M'-type YTaO₄, Fe_Ta center, on 1 of 4 sublattice sites; r²SCAN; cell spin magnetic moment 3 Bohr magnetons; max. atomic spin moment ms 2.287 Bohr magnetons
α-PbCl2-type MnF₂, neutral V_F center (3-fold site), 24 atoms/cell; GGA-PBEsol (remark: not the ground state); cell spin magnetic moment 39.03 Bohr magnetons; max. atomic spin moment ms 4.393 Bohr magnetons
KF (space group Pm-3m, no. 221), S_F center, on 1 of 16 sublattice sites; AM05; cell spin magnetic moment 1 Bohr magnetons; max. atomic spin moment ms 0.652 Bohr magnetons
CoNi₂AgAl₄ (space group P4/mmm, no. 123), neutral V_Co center, 32 atoms/cell; GGA-PBEsol (remark: doubtful); cell spin magnetic moment 0.000 Bohr magnetons
Ga₃Al₄BN₈ (space group Cm, no. 8), Pb_Ga center (site 2 of 2), on 1 of 12 sublattice sites; GGA-PBEsol; cell spin magnetic moment 0.993 Bohr magnetons; max. atomic spin moment ms 0.194 Bohr magnetons
Fe₃Al₂Si₃ (space group P-1, no. 2), Sb_Al center (15-fold site), on 1 of 8 sublattice sites; AK13 (remark: doubtful); cell spin magnetic moment 1.996 Bohr magnetons; max. atomic spin moment ms 0.983 Bohr magnetons
1T-HfS₂, Ir_Hf center, on 1 of 9 sublattice sites; rVV10 (remark: doubtful: the moment doesn't fit the electron count, so bands are partly filled on this k-mesh); cell spin magnetic moment 0.656 Bohr magnetons; max. atomic spin moment ms 0.209 Bohr magnetons
L12 Ni3Fe (space group Pm-3m), Be substituting for Ni, 1 in 24; GGA-PBEsol (remark: doubtful); cell spin magnetic moment 37.41 Bohr magnetons